compound; symmetry; case; functional; M_tot(with vacancy) − M_tot(pristine) [μ_B]
LaZrPt; P4/nmm; neutral Zr vacancy; r²SCAN; 0.00
Ni2Pt7; P-31m; neutral Ni vacancy; r²SCAN; 2.03